First-principles data

amorphous multicomponent oxide with In, Ga and Zn cations in a mole ratio of 10:1:1, O atom (bonded to 2 In and 1 Ga at 1.87 to 2.22 Å), defect-free, quenched sample 1
functional: HSE06 on r2SCAN geometries
remark: such values missed their lab check; a learned potential made the glass
nuclear quadrupole coupling constant C_Q of ¹⁷O: 6.88 MHz

amorphous multicomponent oxide with In, Ga and Zn cations in a mole ratio of 2:3:1, O atom (bonded to 3 Ga; 3.43 Å from the defect) at an O vacancy (charge 0; the missing O was bonded to 1 In and 3 Ga; nearest metals In at 1.8 Å, Ga at 2.0 Å, Ga at 2.3 Å, Ga at 2.3 Å and Zn at 3.5 Å)
functional: LAK on r2SCAN geometries
remark: such values missed their lab check; a learned potential made the glass
nuclear quadrupole coupling constant C_Q of ¹⁷O: 5.09 MHz

amorphous multicomponent oxide with In, Ga and Zn cations in a mole ratio of 2:1:1, O atom (bonded to 2 In and 2 Ga; to 1 In and 2 Ga without the defect; 3.84 Å from the defect) at interstitial H (charge -1; as a hydroxyl; nearest metals In at 2.5 Å, In at 2.7 Å, Zn at 2.8 Å, Zn at 2.8 Å and In at 2.9 Å)
functional: r2SCAN
remark: such values missed their lab check; a learned potential made the glass; the structure isn't a minimum in HSE06; metals trap two of the electrons, and in HSE06 such forms are almost never as stable as charge +1; includes a lasting rearrangement of the glass
nuclear quadrupole coupling constant C_Q of ¹⁷O: 2.53 MHz
quadrupole asymmetry parameter η: 0.64

amorphous multicomponent oxide with In, Ga and Zn cations in a mole ratio of 4:1:1, O atom (bonded to 3 In and 1 Zn at 2.04 to 2.29 Å), defect-free, quenched sample 2
functional: r2SCAN
remark: such values missed their lab check; a learned potential made the glass
nuclear quadrupole coupling constant C_Q of ¹⁷O: 1.50 MHz
quadrupole asymmetry parameter η: 0.14

a-In-Ga-O (cation ratio In:Ga = 3:1), O atom (bonded to 2 In and 1 Ga at 1.85 to 2.14 Å), defect-free, quenched sample 2
functional: LAK on r2SCAN geometries
remark: such values missed their lab check; a learned potential made the glass
nuclear quadrupole coupling constant C_Q of ¹⁷O: 3.46 MHz

Ga2O3 (amorphous), O atom (bonded to 3 Ga at 1.90 to 2.00 Å), defect-free, quenched sample 1
functional: LAK on r2SCAN geometries
remark: such values missed their lab check; a learned potential made the glass
nuclear quadrupole coupling constant C_Q of ¹⁷O: 5.06 MHz

reduced-density amorphous InGaZnO4 (ρ = 4.75 g cm⁻³), O atom (bonded to 2 In and 2 Zn at 1.92 to 2.46 Å), defect-free, quenched sample 2
functional: r2SCAN
remark: such values missed their lab check; a learned potential made the glass
nuclear quadrupole coupling constant C_Q of ¹⁷O: 3.66 MHz
quadrupole asymmetry parameter η: 0.31

amorphous multicomponent oxide with In, Ga and Zn cations in a mole ratio of 3:1:1, O atom (bonded to 3 In; 3.21 Å from the defect) at interstitial H (charge -1; as H on metal; nearest metals In at 1.7 Å, In at 2.1 Å, In at 3.1 Å, In at 3.5 Å and Ga at 4.0 Å)
functional: HSE06 on r2SCAN geometries
remark: such values missed their lab check; a learned potential made the glass; usually not the lowest form at this charge; includes a lasting rearrangement of the glass
nuclear quadrupole coupling constant C_Q of ¹⁷O: 5.38 MHz

amorphous multicomponent oxide with In, Ga and Zn cations in a mole ratio of 3:1:2, O atom (bonded to 2 In and 1 Ga; 3.61 Å from the defect) at an O vacancy holding one H (charge +1; as H on metal; the missing O was bonded to 2 In and 2 Zn; nearest metals Zn at 1.8 Å, In at 2.1 Å, In at 2.5 Å, Zn at 2.6 Å and In at 3.1 Å)
functional: HSE06 on r2SCAN geometries
remark: such values missed their lab check; a learned potential made the glass
nuclear quadrupole coupling constant C_Q of ¹⁷O: 4.86 MHz

a-In-Zn-O (cation ratio In:Zn = 1:3), O atom (of a hydroxyl; neighbours Zn at 1.98 Å (which has 3 O), In at 2.18 Å (5 O), Zn at 2.21 Å (5 O); H at 1.012 Å; 1.01 Å from the defect) at an O vacancy holding two H (charge +2; as one H on metal and a hydroxyl; the missing O was bonded to 1 In and 3 Zn; nearest metals Zn at 1.9 Å, Zn at 1.9 Å, In at 2.4 Å, Zn at 2.5 Å and Zn at 3.0 Å)
functional: r2SCAN
remark: such values missed their lab check; a learned potential made the glass
nuclear quadrupole coupling constant C_Q of ¹⁷O: -4.10 MHz
quadrupole asymmetry parameter η: 0.59

a-Ga-Zn-O (cation ratio Ga:Zn = 2:1), O atom (bonded to 2 Ga and 1 Zn; 2.42 Å from the defect) at an O vacancy holding one H (charge -1; as H on metal; the missing O was bonded to 2 Ga and 1 Zn; nearest metals Ga at 1.4 Å, Zn at 1.5 Å, Ga at 2.1 Å, Zn at 3.1 Å and Ga at 3.3 Å)
functional: LAK on r2SCAN geometries
remark: such values missed their lab check; a learned potential made the glass; metals trap two of the electrons, and in HSE06 such forms are almost never as stable as charge +1
nuclear quadrupole coupling constant C_Q of ¹⁷O: 4.72 MHz

amorphous Ga-Zn oxide (Ga:Zn = 5:1), O atom (bonded to 3 Ga; 2.72 Å from the defect) at an O vacancy (charge 0; the missing O was bonded to 3 Ga; nearest metals Ga at 1.4 Å, Ga at 1.5 Å, Ga at 2.1 Å, Ga at 3.2 Å and Ga at 3.3 Å)
functional: LAK on r2SCAN geometries
remark: such values missed their lab check; a learned potential made the glass
nuclear quadrupole coupling constant C_Q of ¹⁷O: 6.24 MHz